DFT-HSE06 predicts that a C dangling bond (backed by three Si, a C adatom over a second-layer C) with added F near the interface of nitrided SiO2 on the polar faces of 4H-SiC (0.4 Å into the amorphous SiO2 from interface 1, the Si face, (0001), of 4H-SiC against nitrided SiO2) (remark: one site in one model; one charge is only metastable; a lower structure may be missing; this method missed its lab check) has an E(+2/0) − EV in terms of the 4H-SiC valence band edge of -0.04 eV and an E(+1/0) − EV in terms of the 4H-SiC valence band edge of -1.17 eV.